MACE-MPA-0 (machine-learned potential) run on tetragonal MgZrPd2 intermetallic in I-4m2, No. 119 finished: B_0 = 90 GPa
DFT (r2SCAN) run on tetragonal indium gallium aluminum antimonide In4Ga3AlSb8 in P-4m2, No. 115 finished: strong optical absorption onset E_onset at 10 μm⁻¹ = 1.565 eV, reflectivity R(λ = 589 nm) = 41.97 %, refractive index at 589 nm = 4.169, extinction coefficient k at 193 nm = 2.083
DFT (r2SCAN) run on cubic TaPt3 intermetallic in Pm-3m, No. 221, +2% biaxial strain in the (110) plane, other dimensions held finished: D(E) averaged from about 0.2 eV below to about 0.2 eV above E_F = 1.260 states/eV per atom, mean Fermi speed = 2.490 10⁵ m/s, average of the two in-plane principal stresses (tension taken as positive) = 10.92 GPa
DFT (r2SCAN) run on tetragonal ordered In0.5Ga0.5Se in P4/mmm, No. 123 finished: V/N = 23.0 Å^3/atom
PET-OMat-S (machine-learned potential) run on hexagonal FePdNi6 intermetallic in P-6m2, No. 187 finished: B_0 = 181 GPa
MS-B86bl run on K2MnGeF6 in R-3 finished: harmonic average of the effective mass of holes over crystal directions = 0.789 m0, maximum local spin moment = 4.594 μ_B
r²SCAN+SOC run on tetragonal ZrPd5Ga intermetallic in P4/mmm, No. 123, -2% uniaxial strain along [001] finished: V/N = 16.0 Å^3/atom
HSE06+D3 run on orthorhombic zirconium tin telluride ZrSnTe4 in Cmc21, No. 36, +1.5% uniaxial strain along [010] finished: V/N = 32.3 Å^3/atom